Simulation summary

cubic InLi₃ (No. 225) by PBEsol => elastic modulus C44 28.56 GPa, Poisson's ratio (Hill) 0.252, longitudinal sound speed in the polycrystalline material 3.869 km s⁻¹, aggregate shear-wave velocity V_S 2.228 km s⁻¹, θ_D from the mean sound velocity 282.5 K
rhombohedral Al₃InP₂Sb₂ (No. 160) by SevenNet-0 (machine-learned potential) => elastic modulus C44 16.29 GPa, Poisson's ratio (Hill) 0.328, empirically predicted hardness H_V 3.106 GPa, longitudinal sound speed in the polycrystalline material 4.557 km s⁻¹, aggregate shear-wave velocity V_S 2.304 km s⁻¹, θ_D from the mean sound velocity 256.8 K
tetragonal Ca₂Cl₂Cu₃O₄ (No. 139) by SevenNet-0 (machine-learned potential) => elastic modulus C44 12.58 GPa
tetragonal Co₄MnNi₃ (No. 115) by PET-OMat-S (machine-learned potential) => elastic modulus C44 127.3 GPa
hexagonal C₂In₂KTl (No. 187) by PET-MAD-S 1.6 (machine-learned potential) => elastic modulus C44 15.49 GPa
tetragonal As₂P₂Zn₄Zr (No. 123) by MACE-MPA-0 (machine-learned potential) => elastic modulus C44 21.80 GPa
rhombohedral AsB₄P₂Sb (No. 160) by GFN1-xTB (tight binding) => elastic modulus C44 101.2 GPa, Poisson's ratio (Hill) 0.192, empirically predicted hardness H_V 17.45 GPa, longitudinal sound speed in the polycrystalline material 8.042 km s⁻¹, aggregate shear-wave velocity V_S 4.964 km s⁻¹, θ_D from the mean sound velocity 687.1 K
hexagonal ordered NbSe₀.₅S₀.₅ (No. 187) by PET-MAD-S 1.6 (machine-learned potential) => elastic modulus C44 148.3 GPa, Poisson's ratio (Hill) 0.256, longitudinal sound speed in the polycrystalline material 5.923 km s⁻¹, aggregate shear-wave velocity V_S 3.393 km s⁻¹, θ_D from the mean sound velocity 440.0 K